DFT results

Crystal, Symmetry, Method, Minimum plasma frequency over all directions [eV], Plasma frequency maximized over polarization directions [eV], Plasma energy along the a direction [eV], "ωp,b [eV]", "ħω_p,c [eV]", Square root of the Fermi-surface average of v_F² [10⁵ m/s]
ZrZn, Pm-3m, DFT (r2SCAN), 1.87, 1.87, 1.87, 1.87, 1.87, 4.07
Ti4Zn3Al, Pmmm, DFT (r2SCAN), 3.00, 4.68, 3.00, 4.68, 4.35, 4.67